Calculated properties

Crystal & Symmetry & Case & Functional & Remark & Result & experimental value \\
\hline
AlTi(110) surface & Pmmm & 4.7 Å thin film & DFT-PBEsol & - & computed energy gap 0.0 eV & bulk AlTi (phase not stated): band gap = 0 eV (metallic, no gap) \\
MnFe3Ni2 & P4/mmm & - & DFT-PBEsol & doubtful & DOS within ~0.4 eV of E$_{F}$ 1.051 states/eV per atom; spin polarization P close to the Fermi level -8.57 %; maximum local spin moment 2.462 μB & - \\
AlBN$_{2}$ & Cm & C$_\text{N}$ (4-fold site), 1-in-16 replacement & rev-vdW-DF2 & - & computed largest E$_{g}$ near the Fermi energy 1.444 eV; computed occupied-unoccupied gap 0.549 eV & - \\
Zr$_{2}$Hf$_{3}$C$_{5}$(010) surface & Immm & 4.6 Å thin film & DFT-PBEsol & - & average nearest-neighbor distance 2.199 angstrom; slab thickness between the outermost nuclei 2.261 angstrom; min. internuclear distance 2.193 angstrom & - \\
V$_{3}$HfSi$_{4}$Ge$_{4}$ & C222 & - & LAK & doubtful: it includes the strain energy of another functional's geometry & enthalpy of mixing ΔH$_{mix}$ from the F222 end members VSiGe and HfSiGe 39.98 meV per atom & - \\
HfTi$_{2}$CN$_{2}$ & Imm2 & - & DFT (r2SCAN) & - & DOS within ~0.2 eV of E$_{F}$ 0.360 states/eV per atom & - \\
Cu2Sb & P4/nmm & Au substituting for Cu (9-fold site), 1 in 16 & DFT (r2SCAN) & - & DOS within ~0.4 eV of E$_{F}$ 0.286 states/eV per atom & - \\
Mo$_{2}$S$_{3}$Se & P$\bar{3}$m1 & Bi$_\text{Se}$, 1-in-6 replacement & DFT (LDA) & doubtful: it includes the strain energy of another functional's geometry & ΔE$_{sub}$ 2.1 eV & - \\